Calculated properties

Sr$_2$VO$_4$Cl (Pbcm), 300 K; r²SCAN; 50% thermal conductivity accumulation frequency: 57 cm-1; 90% thermal conductivity accumulation frequency: 178 cm-1
Li4SeO5 (C2/c), at 300 K; r²SCAN; 50% thermal conductivity accumulation frequency: 76 cm-1; 90% thermal conductivity accumulation frequency: 145 cm-1
GdSF (P4/nmm), 600 K; r²SCAN; 50% thermal conductivity accumulation frequency: 66 cm-1; 90% thermal conductivity accumulation frequency: 212 cm-1
alpha-Sr$_2$Cu(BO$_3$)$_2$, 600 K; r²SCAN; 50% thermal conductivity accumulation frequency: 53 cm-1; 90% thermal conductivity accumulation frequency: 164 cm-1